{"compound": "rhombohedral AlInO3", "space_group": "R32", "system": "+1% biaxial strain parallel to (0001), zero out-of-plane strain", "method": "PBE+D3(BJ)", "remark": "doubtful", "hole mass (harmonic mean over directions) [m_e]": 1.791}
{"compound": "WSSe", "system": "atomically thin sheet, +2% in-plane uniaxial strain perpendicular to the shortest lattice vector", "method": "GFN1-xTB (tight binding)", "hole mass (harmonic mean over directions) [m_e]": 0.741, "energy relative to the unstrained cell [meV/atom]": 3.946, "uniaxial stress, positive in tension [N/m]": 2.032}
{"compound": "LuTa3O9", "space_group": "P21/m", "system": "-0.75% biaxial strain in the (100) plane", "method": "r2SCAN", "remark": "doubtful", "hole mass (harmonic mean over directions) [m_e]": 1.189}
{"compound": "monoclinic Sn2MgGeO4", "space_group": "Cm", "method": "LDA", "hole mass (harmonic mean over directions) [m_e]": 1.529}
{"compound": "monoclinic sodium metathioborate", "space_group": "P2_1/c", "method": "PBEsol", "hole mass (harmonic mean over directions) [m_e]": 0.731, "shear modulus (Hill average) [GPa]": 5.82, "Young's modulus (Hill average) [GPa]": 15.86}
{"compound": "tetragonal Re2AuAgO8", "space_group": "I-4", "method": "r2SCAN", "remark": "doubtful", "hole mass (harmonic mean over directions) [m_e]": 2.366}
{"compound": "cubic BaCl2", "space_group": "Fm-3m", "method": "PBEsol", "hole mass (harmonic mean over directions) [m_e]": 1.116}
{"compound": "tetragonal lead hafnium oxide", "space_group": "I4/m", "method": "PBEsol+U", "hole mass (harmonic mean over directions) [m_e]": 1.238}
{"compound": "tetragonal ScMgRbN2", "space_group": "P-4m2", "method": "LDA", "hole mass (harmonic mean over directions) [m_e]": 1.526, "shear modulus (Hill average) [GPa]": 19.63, "Young's modulus (Hill average) [GPa]": 52.59, "elastic constant C11 [GPa]": 131.9, "elastic constant C12 [GPa]": 61.61}
{"compound": "trigonal Ga2In2SSe3", "space_group": "P3m1", "method": "vdW-DF", "hole mass (harmonic mean over directions) [m_e]": 0.437}
{"compound": "Mg5ZnO6", "space_group": "C2/m", "system": "+1.5% biaxial strain in the (010) plane", "method": "revPBE+D3(BJ)", "remark": "doubtful", "hole mass (harmonic mean over directions) [m_e]": 1.596}
{"compound": "trigonal ordered Ga0.5Al0.5As", "space_group": "P3m1", "system": "+4.5% biaxial strain parallel to (0001), zero out-of-plane strain", "method": "PBEsol", "remark": "doubtful: the gap is so narrow that the bands may be inverted", "hole mass (harmonic mean over directions) [m_e]": 0.080}
{"compound": "monoclinic In4CdZnSe8", "space_group": "C2", "method": "r2SCAN", "hole mass (harmonic mean over directions) [m_e]": 0.339}
{"compound": "trigonal ordered In0.25Ga0.75Se", "space_group": "P3m1", "method": "revPBE+D3(BJ)", "hole mass (harmonic mean over directions) [m_e]": 0.167}
{"compound": "tetragonal Ti2ScKO6", "space_group": "I-42m", "method": "PBEsol", "hole mass (harmonic mean over directions) [m_e]": 1.067}
{"compound": "rhombohedral Ge2HfZrO6", "space_group": "R3m", "system": "pressure: 6 GPa", "method": "PBE", "hole mass (harmonic mean over directions) [m_e]": 1.440}